compound & space group & case & method & remark & static dielectric constant \\
\hline
GeMgSe$_{2}$ & #164 & - & PBEsol & doubtful & 53.1 \\
F$_{6}$LiV & #12 & -1.2% uniaxial strain parallel to [001] & r2SCAN+D3(BJ) & - & 7.2 \\
AlPd$_{2}$SbZr$_{2}$ & #122 & - & PBEsol & doubtful & 25.4 \\
BiNaTe$_{2}$ & #166 & - & PBEsol & doubtful: it relaxed to a cell whose proportions differ from the given one's by over 8% & 38.8 \\